Simulation summary

Pt7Ni2, (11-20) slab, ~7 Å thick ({211} of the parent cubic lattice) / HSEsol / theoretical band gap 0.00 eV
K2BF6 (Cm), (010) surface, 7.8 Å film / DFT-r2SCAN / surface energy 0.21 J/m²
SrSbAsO6 (P312), (11-20) surface, 10.2 Å film / DFT-HSE06 / theoretical band gap 4.28 eV
Ni4ZnO8 (R-3m), neutral O vacancy (3-fold site), 26-atom cell / DFT-HSE06 (remark: not the ground state) / net spin moment of the cell 6 μB / largest spin moment on one atom 1.719 μB
Sr2AlGeAs (P21/m, monoclinic) / DFT-r2SCAN / mean distance from As to its nearest neighbour 2.365 Å
TiPtAu (I4mm), (110) surface, 9.4 Å film / HISS+SOC / theoretical band gap 0.00 eV
kotulskite (PdTe) (P63/mmc), neutral Pd interstitial, 32-atom cell, Te-rich / SevenNet-l3i5 (machine-learned potential) / formation energy 1.09 eV
Mg4Au2Sn (R-3m, rhombohedral), In-on-Sn substitution, 1 of 4 replaced / DFT-HSE06 / substitution energy -0.02 eV
gamma-PbGe4O9, neutral H interstitial, 28 atoms per supercell, pure elements as reference / DFT-r2SCAN / formation energy 1.79 eV
La5Y3S8 (R-3m, rhombohedral), Sr-on-La substitution (site 1 of 3), 1 of 10 replaced / vdW-DF3-opt2 / substitution energy 0.19 eV
K2N2Cl(010) surface (C2/m, monoclinic), t_film = 12.6 Å / DFT-HSE06 / work function 1.51 eV
Sc2IrPd3Si4 (P-4m2, tetragonal), neutral Si-on-Pd antisite (5-fold site), simulation box of 40 atoms / r²SCAN+SOC / density of states within about 0.4 eV of the Fermi level 0.376 states/eV per atom